Computed values

sX-LDA predicts that 1T-TaS2 has a DOS near EF (about ±0.2 eV) of 0.405 states/eV per atom and a ⟨vF⟩ of 6.400 10⁵ m/s.

DFT (PBEsol) predicts that WVSiGe3 [Amm2] (remark: without LO-TO splitting) has a highest-frequency Γ mode without LO–TO splitting of 324 cm⁻¹.

HSE06 hybrid DFT predicts that Mn2OSe [I-42d] (remark: not the ground state) has a softest optical mode frequency at q = 0 (negative if unstable) of 75.61 cm⁻¹.

PET-MAD-S 1.6 (machine-learned potential) predicts that CaCd2Zn2Te5 (calcium cadmium zinc telluride) [R3m] (uniaxial [0001] strain of +0.75%) has a volume per atom of 34 A^3/atom.

DFT (PBEsol) predicts that CuHg2AlS4 (copper mercury aluminum sulfide) [I-4] has an isotropic shear modulus μ (Hill approximation) of 23.90 GPa, a Young's modulus (Voigt–Reuss–Hill average) of 64.66 GPa, an elastic constant C11 of 94.12 GPa, an elastic constant C12 of 64.82 GPa and an elastic constant C13 of 63.38 GPa.

r2SCAN+D3(BJ) gives cubic Ca2Si (uniaxial [001] strain of +3%) a computed band gap of 0.7 eV. Experimentally, unstrained Ca2Si (Pnma) has a band gap of 0.9 eV (298 K).

DFT (PBEsol) gives rutile-type RuO2 (applied [100]–[001] shear of +2.25%) a room-temperature resistivity of 39 micro-ohm cm. In the lab, unstrained RuO2 (P42/mnm) shows a resistivity of 40 μΩ cm (298 K).

r2SCAN meta-GGA gives SrSnS3 (strontium tin sulfide) [R-3c] a mh* (harmonic average over directions) of 0.572 mₑ.

DFT (PBEsol) gives ordered KLiSe0.25S0.75 [I4mm] an E_f of -1.2 eV atom⁻¹.

MACE-MPA-0 (machine-learned potential) predicts that Nb8Cu2AlIn [P422] has an isotropic shear modulus μ (Hill approximation) of 33.69 GPa, a Young's modulus (Voigt–Reuss–Hill average) of 94.42 GPa, a maximum zone-centre phonon frequency ω_max of the modelled cell of 323.0 cm⁻¹, a formation energy referenced to the I422 phases of Nb4CuIn and Nb4CuAl of -8.814 meV per atom, a Hill-averaged Poisson ratio of 0.401 and a longitudinal wave speed cL in a polycrystal of 5.053 km s⁻¹.

r2SCAN meta-GGA gives ordered Cd0.2Zn0.8S0.4Te0.6 [R3m] an E_f of -0.7 eV atom⁻¹.

r2SCAN meta-GGA predicts that RaAuSF [P4/nmm] (remark: without LO-TO splitting) has a highest-frequency Γ mode without LO–TO splitting of 271 cm⁻¹.